Calculated properties

formula & space group & functional & remark & E_form [eV/atom] \\
\hline
YRhCoP2 & I-4m2 & SevenNet-0 (machine-learned potential) & not the ground state & -1.05 \\
tetragonal CaAgF4 & No. 140 & DFT-PBEsol & - & -2.50 \\
SrSnSe2 & R-3m & DFT (LDA) & - & -1.22 \\
Sr4BaTe5 & I4/mmm & DFT-PBEsol & - & -1.74 \\
tetragonal Mg2ZnCdO4 & No. 82 & vdW-DF-C09 & - & -2.07 \\
rhombohedral Si3Ge7 & No. 160 & MS-PBEl & doubtful: it includes the strain energy of another functional's geometry & 0.02 \\
tetragonal BaNiZnAs2 & No. 119 & DFT (LDA) & doubtful: it includes the strain energy of another functional's geometry & -0.59 \\
rhombohedral SrIn2SnO6 & No. 148 & r²SCAN+D3(BJ) & - & -2.14 \\